Calculated properties

When the TiN/o-Hf0.5Zr0.5O2/TiN stack in short circuit ((001)-oriented Pca2_1 film, Ti-terminated (111) electrodes) (8 cation planes thick, ordered alloy, rock-salt TiN strained to fit the film, abrupt single-domain model, polarization counted from cubic fluorite, with 1/6 O removed for each outermost cation at its top interface) is calculated with TASK on r²SCAN+rVV10 geometries (remark: not checked against measurements; a band edge is near the Fermi level in r2SCAN+rVV10, so carriers may spill into the film; electrons in the film probably pin an interface's barrier), the change in mean electron barrier of both interfaces on polarization reversal (Pup − P_down) is -0.12 eV.